{"formula": "Rb2Mg2BiAs", "sg": "Imma", "xc": "GGA-PBEsol", "harmonic mean of the directional hole effective masses [mₑ]": 0.533, "ΔH_mix relative to RbMgAs (P4/nmm) and RbMgBi (P4/nmm) [meV/atom]": 16.28}
{"formula": "ZrPtSSe3", "sg": "Pm", "xc": "MS1", "harmonic mean of the directional hole effective masses [mₑ]": 0.586}
{"formula": "monoclinic MgPbBr₄", "sg": "P2/m", "case": "nanosheet, layer count 2", "xc": "r2SCAN+rVV10", "harmonic mean of the directional hole effective masses [mₑ]": 0.816}
{"formula": "BeZn3TeS3", "sg": "R3m", "xc": "HSE06 hybrid DFT", "harmonic mean of the directional hole effective masses [mₑ]": 0.420, "ΔH_mix relative to BeZn₃Te₄ (P-43m) and BeZn₃S₄ (P-43m) [meV/atom]": 59.33}
{"formula": "trigonal Al₃B₃N₃SbP₂", "sg": "P31m", "xc": "r2SCAN meta-GGA", "harmonic mean of the directional hole effective masses [mₑ]": 0.392, "ΔH_mix relative to AlBNP (P3m1) and AlBNSb (P3m1) [meV/atom]": -2.136}
{"formula": "RbMgSbBr6", "sg": "P312", "xc": "r2SCAN+D3(BJ)", "remark": "doubtful", "harmonic mean of the directional hole effective masses [mₑ]": 6.418}
{"formula": "monoclinic cadmium metastannate (CdSnO₃)", "sg": "P2₁/m", "xc": "HSEsol", "remark": "doubtful", "harmonic mean of the directional hole effective masses [mₑ]": 1.138}
{"formula": "monoclinic CuAg₃Bi₂O₆", "sg": "Pc", "xc": "r2SCAN meta-GGA", "remark": "doubtful", "harmonic mean of the directional hole effective masses [mₑ]": 1.988}